Computed values

According to TASK, silver interstitial close to the amorphous HfO<sub>2</sub>/amorphous InGaZn<sub>4</sub>O<sub>7</sub> interface (interface 2, 3.7 Å into a-InGaZn<sub>4</sub>O<sub>7</sub>, charge +5: bonded to 4 O, charge +1: bonded to 3 O + 3 Zn) (remark: one site in one model; a metastable level in HSE06; the glass itself may hold the carrier; includes a wider rearrangement of the stack; involves a charge at which the stack's own anions bond to each other; the defect moves or rebonds away from this site; its depth differs with its charge) has a (+4/+3) charge transition level above the VBM of amorphous InGaZn<sub>4</sub>O<sub>7</sub> of 0.20 eV.